Formula & Space group & Method & CIELAB lightness L* & Colour parameter a* & Yellowness (b*) & C* value in CIELAB color space \\
\hline
Cu2Sb-type dimanganese antimonide & - & DFT-r2SCAN & 73 & 0.00 & 3 & 3 \\
Rh2TaY & P4/mmm, #123 & DFT-r2SCAN & 75 & 0.00 & 2 & 2 \\
BaAg3Si & P4/nmm & DFT-r2SCAN & 79 & -1 & 4 & 5 \\
Ga3ZnAu4Sr2 & P-4m2, #115 & DFT-r2SCAN & 87 & -1 & 1 & 1 \\
Sn6RhCa2 & Amm2, #38 & DFT-r2SCAN & 79 & 1 & 5 & 5 \\
In2Au10Sr & Fmmm, #69 & DFT-r2SCAN & 89 & -3 & 11 & 11 \\
Ag8P & I4/mmm & DFT-r2SCAN & 85 & 4 & 4 & 5 \\
La2RuIn & Cmcm & DFT-r2SCAN & 78 & 0.00 & 2 & 2 \\
Pd4As & P-421c, #114 & DFT-r2SCAN & 80 & -1 & 8 & 8 \\
Ga2Pd4Sr & P42/mnm, #136 & DFT-r2SCAN & 81 & 0.00 & 2 & 2 \\
Hg2Sr & P6/mmm, #191 & DFT-r2SCAN & 80 & 6 & 11 & 12 \\
Pd9NbMg2 & P4/mmm, #123 & DFT-r2SCAN & 84 & -2 & 7 & 8 \\
Ti6KS8 & P-3, #147 & DFT-r2SCAN & 66 & 7 & 1 & 7 \\
Al4Pt3Ni & R3, #146 & DFT-r2SCAN & 73 & 3 & -4 & 5 \\
Sn3Zr5Se & P63/mcm, #193 & DFT-r2SCAN & 73 & 4 & 1 & 4 \\
ScMg2Al & Pmmm & DFT-r2SCAN & 80 & 0.00 & 4 & 4 \\